Within DFT (PBEsol), tetragonal Ti2FeIr2PdAl2 (P-4m2) is found to have a bulk modulus of 217 GPa.